DFT results

Crystal; Symmetry; Theory; BSE absorption cross-section at the first Be K-edge peak [Mb]
K2BeF4; Pnma; the Bethe-Salpeter equation for an X-ray absorption spectrum (on r2SCAN's bands); 9.80